First-principles data

r2SCAN+rVV10 run on Cs4PtSn9 in #186 finished: density ρ = 4.39 g/cc, E_hull (compound itself excluded from the hull) = 107 meV atom⁻¹, cohesive energy = 3.16 eV per atom
DFT-r2SCAN run on Y5Ru3 in #140 finished: heat of formation = -0.28 eV per atom
an optimally tuned hybrid (PBE-based) run on MgGa3SnP5 in P1 finished: tuned short-range exact-exchange mixing parameter = 23.6 %, WF spread Ω for the orbital used to tune the hybrid = 3.04 Å²
DFT-r2SCAN run on MgBeP4O12 in #20, (110) slab finished: γ_surf = 0.80 J/m^2
r2SCAN+rVV10 run on Tb5Ag2Sb in #69, (110) slab finished: γ_surf = 1.21 J/m^2
r2SCAN+rVV10 run on Rb15Ga(BF4)Br9Cl6 in #160 finished: heat of formation = -2.20 eV per atom
r2SCAN+rVV10 run on TlScSe2 in R-3m finished: net magnetization = 0.00 μB per atom
r2SCAN+rVV10 run on Sn3Ge19Si4 in #1 finished: V/N = 23.8 Å³/atom